First-principles data

According to r2SCAN + T-matrix and Boltzmann transport, a substitutional Se impurity at the C site in 4H-SiC (4H polytype, C(h) site, q = 0, defect concentration 1×10²⁰ cm⁻³) (remark: this method missed its lab check) has an average rate of phonon scattering by defects at 2 THz of 0.64 ns⁻¹, an average rate of phonon scattering by defects at 3 THz of 4.7 ns⁻¹, an average rate of phonon scattering by defects at 4 THz of 32 ns⁻¹, an average rate of phonon scattering by defects at 6 THz of 300 ns⁻¹, an average rate of phonon scattering by defects at 8 THz of 120 ns⁻¹ and an average rate of phonon scattering by defects at 12 THz of 120 ns⁻¹.